First-principles data

compound; system; functional; remark; result
O vacancy with 2 N in place of 2 O beside it near the interface of orthorhombic Hf0.5Zr0.5O2(100) on amorphous SiO2; 0.3 Å into the orthorhombic Hf0.5Zr0.5O2 from interface 1; TASK; "one site in one model; the defect moves or rebonds away from this site; includes a wider rearrangement of the stack; the same calculation in HSE06 missed its lab check"; "transition level above valence band of orthorhombic Hf0.5Zr0.5O2 (+5/+3) 1.12 eV; transition level above valence band of orthorhombic Hf0.5Zr0.5O2 (+3/0) 1.14 eV; transition level above valence band of orthorhombic Hf0.5Zr0.5O2 (0/-2) 4.63 eV"
an O vacancy near the interface of orthorhombic Hf0.5Zr0.5O2(100) on amorphous Al2O3; 2.1 Å into the orthorhombic Hf0.5Zr0.5O2 from interface 2, at a site bonded to 1 Hf + 2 Zr; TASK; "one site in one model; the same calculation in HSE06 missed its lab check"; "transition level above valence band of orthorhombic Hf0.5Zr0.5O2 (+2/+1) 3.00 eV; transition level above valence band of orthorhombic Hf0.5Zr0.5O2 (+1/0) 3.59 eV; transition level above valence band of orthorhombic Hf0.5Zr0.5O2 (0/-2) 4.73 eV"